First-principles data

Within r²SCAN, Zr2Ni9Zn [P4/mmm] is found to have a (ρλ)_max (worst transport axis) of 35.9 ×10⁻¹⁶ Ω m² and a spin polarization P of the electric current of -3 %.

Within r²SCAN, ZnIn5Ga [C2/c] is found to have a spectral width of the indefinite-permittivity range of 0.00 eV and an interband ε2 averaged over 800–2500 nm of 95.

Sc7NBr12 [R-3] was studied in HSE, where its computed Eg^dir equals 0.52 eV.

TiNb2Pt [P4_2/mmc] was studied in r²SCAN, where its lightness (L*) equals 85, its CIELAB red-green coordinate a* equals 0.00, its CIE b* equals 1 and its chroma C* equals 1.

Tl3ScSb2Te6 [C2/m] was studied in r2SCAN+rVV10, where its Tl 6s orbital occupancy per atom equals 1.9, its occupied Tl 6s band centre relative to the VBM equals -5.29 eV, its Tl 6p orbital occupancy per atom equals 1.1, its Sc 3d orbital occupancy per atom equals 1.7, its occupied Sc 3d band centre relative to the VBM equals -2.22 eV and its Sb 5s orbital occupancy per atom equals 1.9.

Within r²SCAN, Co5Ni2Rh2 [P-1] is found to have a nickel site moment of 0.82 μ_B and a rhodium site moment of 0.81 μ_B.

Within r2SCAN+rVV10, C6H8MnN10O2 [Aea2] is found to have a ⟨V_Bader⟩(Mn) of 10.3 Å³, a ⟨V_Bader⟩(C) of 6.6 Å³, a ⟨V_Bader⟩(O) of 16.6 Å³, a ⟨V_Bader⟩(N) of 13.0 Å³ and a ⟨V_Bader⟩(H) of 4.9 Å³.

Rh2SbO6 [P4_2/mnm] was studied in r²SCAN, where its electronic density of states at the Fermi level N(EF) equals 0.21 per eV per atom.

NbRh6Ga5 [Immm] was studied in r²SCAN, where its electric field gradient (EFG) Vzz at niobium nuclei equals -1.00 ×10²¹ V/m², its asymmetry parameter of the electric field gradient at Nb equals 0.86, its magnitude of the Nb quadrupole coupling constant equals 7.77 MHz and its Nb NQR frequency ν_NQR (highest line) equals 1.21 MHz.

Within r²SCAN, Ba2SrGe2 [C2/c] is found to have a ⟨V_Bader⟩(Ba) of 34.8 Å³, a ⟨V_Bader⟩(Sr) of 24.1 Å³ and a ⟨V_Bader⟩(Ge) of 46.3 Å³.

Within r2SCAN+rVV10, Ba2OClF [P3m1] is found to have a ΔE_hull of 20 meV/atom, an E_coh of 5.24 eV per atom and a density ρ of 4.65 g cm⁻³.

Within r²SCAN, SrZnCr2O8 [R-3] is found to have a ∂Eg/∂p of -5.3 meV/GPa, a computed band-gap deformation potential dE_g/d ln V of 0.33 eV, a computed hydrostatic deformation potential of the lowest direct gap (dE/d ln V) of 0.45 eV and a K of 61.3 GPa.

Rb3Au2TlSb2 [Pm] was studied in r2SCAN+rVV10, where its density of states effective mass for electrons equals 0.72 m0, its effective density of states for electrons at room temperature equals 1.5e+19 cm⁻³, its energy separation between the two lowest conduction bands equals 0.73 eV, its hole eff. mass equals 0.44 m0, its density of states effective mass of holes equals 0.45 m0 and its effective valence band density of states (300 K) equals 7.7e+18 cm⁻³.

Within HSE, AgBiVO5 [P-1] is found to have a computed Eg^dir of 1.93 eV and a computed band gap including spin-orbit coupling of 1.85 eV.

Ag2Cu(SeO3)2 [C2/m] was studied in r2SCAN+rVV10, where its ∂Eg/∂p equals -11.5 meV/GPa, its computed band-gap deformation potential dE_g/d ln V equals 0.36 eV, its computed hydrostatic deformation potential of the lowest direct gap (dE/d ln V) equals 0.32 eV, its fractional change in magnetic moment per fractional change in volume equals 0.09 and its K equals 31.6 GPa.

Th6Si2PTe3 [C2/m] was studied in r2SCAN+rVV10, where its reflectivity at 450 nm equals 33 %, its reflectivity at 550 nm equals 29 %, its reflectivity at 633 nm equals 27 % and its reflectivity at 650 nm equals 27 %.